Within SevenNet-l3i5+D3(BJ) (machine-learned potential), Ag2AlGaS4 [I-4] is found to have an E_form of -0.70 eV per atom.

Within PBEsol, Al₂BP₂As [P3m1] is found to have an E_form of -0.27 eV per atom.